DFT results

Q: What does r2SCAN give for AlMg on amorphous HfO2 (remark: a learned potential made the glass; this method failed a lab check: effective work function on HfO₂)?
A: The effective work function is 3.433 eV.

Task: estimate the r2SCAN result for Sb on a-HfO2 (remark: a learned potential made the glass; this method failed a lab check: effective work function on HfO₂).
Answer: effective work function 4.480 eV

Task: estimate the r2SCAN result for Os3Ag on a-Al2O3 (remark: a learned potential made the glass; this method failed a lab check: effective work function on HfO₂).
Answer: effective work function 4.179 eV

Task: estimate the r2SCAN result for crystalline NbScC2 on a-Al2O3, with 7 O/nm² at the interface (remark: a learned potential made the glass; this method failed its lab check).
Answer: effective work function 4.412 eV

Task: estimate the r2SCAN result for Pb3Sn on a-SiO2 (remark: a learned potential made the glass).
Answer: effective work function 3.936 eV, work function of the parted electrode 3.918 eV and unrelaxed work of separation 0.058 J/m²

Task: estimate the r2SCAN result for crystalline W3ZrN4 on a-ZrO2, with 7 O/nm² at the interface (remark: a learned potential made the glass; this method failed its lab check).
Answer: effective work function 4.773 eV

Q: What does r2SCAN give for largely disordered BaTi on a-Al2O3, with 2 O/nm² at the interface (remark: a learned potential made the glass; this method failed its lab check)?
A: The effective work function is 3.243 eV.

Task: estimate the r2SCAN result for Ca on a-HfO2 (remark: a learned potential made the glass; this method failed a lab check: effective work function on HfO₂).
Answer: effective work function 3.220 eV

Task: estimate the r2SCAN result for crystalline TiAlN2 on a-ZrO2, with 4.5 O/nm² at the interface (remark: a learned potential made the glass; this method failed its lab check).
Answer: effective work function 4.586 eV

Task: estimate the r2SCAN result for HfTl on a-SiO2 (remark: a learned potential made the glass).
Answer: effective work function 4.005 eV, work function of the parted electrode 3.971 eV and unrelaxed work of separation 0.193 J/m²

Task: estimate the r2SCAN result for crystalline TiZrN2 on a-HfO2, with 7 O/nm² at the interface (remark: a learned potential made the glass; this method failed its lab check).
Answer: effective work function 4.659 eV

Q: What does r2SCAN give for TcSi on a-Al2O3 (remark: a learned potential made the glass; this method failed a lab check: effective work function on HfO₂)?
A: The effective work function is 4.309 eV.

Task: estimate the r2SCAN result for crystalline Hf3ScN4 on amorphous ZrO2 with 2 O/nm² between them (remark: a learned potential made the glass; this method failed its lab check).
Answer: effective work function 3.712 eV

Q: What does r2SCAN give for crystalline Ti3MoC4 on a-Al2O3 (remark: a learned potential made the glass; this method failed its lab check)?
A: The effective work function is 4.433 eV.

Task: estimate the r2SCAN result for crystalline Ag3Re on a-HfO2, with 2 O/nm² at the interface (remark: a learned potential made the glass; this method failed its lab check).
Answer: effective work function 4.695 eV

Task: estimate the r2SCAN result for Co3Rh on a-SiO2 (remark: a learned potential made the glass).
Answer: effective work function 4.327 eV, work function of the parted electrode 4.459 eV and unrelaxed work of separation 0.941 J/m²

Task: estimate the r2SCAN result for crystalline Mo3AlN4 on a-HfSiO4 (remark: a learned potential made the glass; this method failed its lab check).
Answer: effective work function 3.931 eV

Task: estimate the r2SCAN result for MoPt on a-ZrO2 (remark: a learned potential made the glass; this method failed a lab check: effective work function on HfO₂).
Answer: effective work function 4.484 eV

Task: estimate the r2SCAN result for crystalline IrW on a-HfO2, with 4.5 O/nm² at the interface (remark: a learned potential made the glass; this method failed its lab check).
Answer: effective work function 4.831 eV

Task: estimate the r2SCAN result for crystalline Rh3Ta on a-Al2O3, with 7 O/nm² at the interface (remark: a learned potential made the glass; this method failed its lab check).
Answer: effective work function 5.999 eV

Task: estimate the r2SCAN result for crystalline TiWC2 on a-HfO2 (remark: a learned potential made the glass; this method failed its lab check).
Answer: effective work function 4.287 eV

Q: What does r2SCAN give for Ni3Ir on a-SiO2 (remark: a learned potential made the glass)?
A: The effective work function is 4.526 eV, the work function of the parted electrode is 4.604 eV and the unrelaxed work of separation is 0.908 J/m².

Q: What does r2SCAN give for Cu3Sb on a-Al2O3 (remark: a learned potential made the glass; this method failed a lab check: effective work function on HfO₂)?
A: The effective work function is 4.397 eV.

Q: What does r2SCAN give for crystalline TiV on a-Al2O3 (remark: a learned potential made the glass; this method failed its lab check)?
A: The effective work function is 3.753 eV.

Q: What does r2SCAN give for largely disordered Lu on a-Al2O3, with 7 O/nm² at the interface (remark: a learned potential made the glass; this method failed its lab check)?
A: The effective work function is 3.167 eV.

Task: estimate the r2SCAN result for crystalline Nb3Zr on a-Al2O3, with 7 O/nm² at the interface (remark: a learned potential made the glass; this method failed its lab check).
Answer: effective work function 3.996 eV

Task: estimate the r2SCAN result for largely disordered PdSc on a-HfSiO4 (remark: a learned potential made the glass; this method failed its lab check).
Answer: effective work function 3.676 eV

Q: What does r2SCAN give for Os3Ir on a-HfO2 (remark: a learned potential made the glass; this method failed a lab check: effective work function on HfO₂)?
A: The effective work function is 4.448 eV.

Task: estimate the r2SCAN result for crystalline Mo3NbC4 on a-ZrO2, with 2 O/nm² at the interface (remark: a learned potential made the glass; this method failed its lab check).
Answer: effective work function 4.037 eV

Task: estimate the r2SCAN result for crystalline W3MoN4 on amorphous Al2O3 with 4.5 O/nm² between them (remark: a learned potential made the glass; this method failed its lab check).
Answer: effective work function 5.052 eV

Q: What does r2SCAN give for Tl on a-HfO2 (remark: a learned potential made the glass; this method failed a lab check: effective work function on HfO₂)?
A: The effective work function is 3.818 eV.

Task: estimate the r2SCAN result for largely disordered Ti3Ni on a-Al2O3 (remark: a learned potential made the glass; this method failed its lab check).
Answer: effective work function 3.856 eV